Computed values

Cd3Zn3S2Se4 (P3m1), -1.6% uniaxial strain along [1-100] by HSE06 hybrid DFT (remark: without LO-TO splitting) => maximum zone-center phonon frequency (no LO-TO splitting) 320 cm-1
ScInN2 (R-3m) by DFT (PBEsol) => electron effective mass 0.69 m_e